First-principles data

We ran DFT-PBEsol on scandium indium yttrium nitride (Sc2In2YN5) (No. 160) and found that its elastic constant C13 is 98.93 GPa, its elastic constant C33 is 349.7 GPa, its elastic constant C44 is 87.51 GPa, its polycrystalline Poisson's ratio ν (Hill average) is 0.261, its longitudinal sound speed in the polycrystalline material is 7.171 km/s and its polycrystalline shear wave velocity is 4.076 km/s.